{"compound": "TaCoSr₂O₆", "space_group": "Fm3̄m, no. 225", "system": "element: O, temperature: 1200, vacancies: 2", "method": "PET-MAD, by classical dynamics", "remark": "an upper limit", "base-10 logarithm of the oxygen tracer diffusivity D* (or its upper bound) at 1200 K and 2% vacancies on the O sublattice, by MD using a universal MLIP [cm²/s]": -7.12, "log10 partial ionic conductivity of oxygen at 1200 K with 2% of O sites unoccupied (MD with a universal ML force field, value or upper bound) [S/cm]": -1.64}
{"compound": "Ca2ScNbO6", "space_group": "R3", "system": "element: O, temperature: 1200, vacancies: 2", "method": "PET-MAD, by classical dynamics", "remark": "an upper limit", "base-10 logarithm of the oxygen tracer diffusivity D* (or its upper bound) at 1200 K and 2% vacancies on the O sublattice, by MD using a universal MLIP [cm²/s]": -6.34, "log10 partial ionic conductivity of oxygen at 1200 K with 2% of O sites unoccupied (MD with a universal ML force field, value or upper bound) [S/cm]": -1.17}
{"compound": "PbBiO₅P", "space_group": "C2/m, no. 12", "system": "element: O, temperature: 1200, vacancies: 2", "method": "PET-MAD, by classical dynamics", "remark": "an upper limit", "base-10 logarithm of the oxygen tracer diffusivity D* (or its upper bound) at 1200 K and 2% vacancies on the O sublattice, by MD using a universal MLIP [cm²/s]": -7.33, "log10 partial ionic conductivity of oxygen at 1200 K with 2% of O sites unoccupied (MD with a universal ML force field, value or upper bound) [S/cm]": -1.94}
{"compound": "cubic strontium germanate", "system": "element: O, temperature: 1200, vacancies: 2", "method": "PET-MAD, by classical dynamics", "base-10 logarithm of the oxygen tracer diffusivity D* (or its upper bound) at 1200 K and 2% vacancies on the O sublattice, by MD using a universal MLIP [cm²/s]": -6.29, "log10 partial ionic conductivity of oxygen at 1200 K with 2% of O sites unoccupied (MD with a universal ML force field, value or upper bound) [S/cm]": -0.70, "Arrhenius barrier E_act for O diffusion at a vacancy fraction of 2% on O sites, by MD with a universal ML force field [eV]": 0.67}
{"compound": "yttrium tungstate (Y₂W₃O₁₂)", "space_group": "R32, no. 155", "system": "element: O, temperature: 1200, vacancies: 2", "method": "PET-MAD, by classical dynamics", "remark": "an upper limit", "base-10 logarithm of the oxygen tracer diffusivity D* (or its upper bound) at 1200 K and 2% vacancies on the O sublattice, by MD using a universal MLIP [cm²/s]": -6.57, "log10 partial ionic conductivity of oxygen at 1200 K with 2% of O sites unoccupied (MD with a universal ML force field, value or upper bound) [S/cm]": -1.01}
{"compound": "orthorhombic calcium metaplumbate", "system": "element: O, temperature: 1200, vacancies: 2", "method": "PET-MAD, by classical dynamics", "base-10 logarithm of the oxygen tracer diffusivity D* (or its upper bound) at 1200 K and 2% vacancies on the O sublattice, by MD using a universal MLIP [cm²/s]": -6.53, "log10 partial ionic conductivity of oxygen at 1200 K with 2% of O sites unoccupied (MD with a universal ML force field, value or upper bound) [S/cm]": -0.94, "Arrhenius barrier E_act for O diffusion at a vacancy fraction of 2% on O sites, by MD with a universal ML force field [eV]": 0.62}
{"compound": "NbScMg₂O₆", "space_group": "R3, no. 146", "system": "element: O, temperature: 1200, vacancies: 2", "method": "PET-MAD, by classical dynamics", "remark": "an upper limit", "base-10 logarithm of the oxygen tracer diffusivity D* (or its upper bound) at 1200 K and 2% vacancies on the O sublattice, by MD using a universal MLIP [cm²/s]": -7.06, "log10 partial ionic conductivity of oxygen at 1200 K with 2% of O sites unoccupied (MD with a universal ML force field, value or upper bound) [S/cm]": -1.56}